Within PET-OMat-S (machine-learned potential), triclinic In5SnSb3Te [P1, triclinic] (remark: without LO-TO splitting) is found to have a highest zone-center phonon of 173 cm-1. Within PET-OMAD-S (machine-learned potential), rhombohedral MgCdSeTe [R3m, rhombohedral] is found to have a bulk modulus of 41 GPa. monoclinic SnGe4Se6 [C2/m, monoclinic] was studied in DFT (r2SCAN), where its formation energy equals -0.2 eV/atom. Within r2SCAN+rVV10+SOC, orthorhombic BaSrCd4In2Ga2 [Amm2, orthorhombic] is found to have a formation energy of -0.4 eV/atom. Within hybrid DFT (HSE06), tetragonal TiPtAu [P4/nmm, tetragonal] is found to have a formation energy of -0.8 eV/atom. Within DFT-PBEsol, tetragonal CaMg2Ag4 [I4/mmm, tetragonal] (remark: doubtful) is found to have a density of states within about 0.2 eV of the Fermi level of 0.344 states/eV per atom. tetragonal Cd2NF [I41/amd, tetragonal] was studied in DFT (r2SCAN), where its density of states within about 0.2 eV of the Fermi level equals 0.088 states/eV per atom. CaMg2Se3 [P-3m1] was studied in PBEsol+D3, where its volume equals 22 Å³/atom.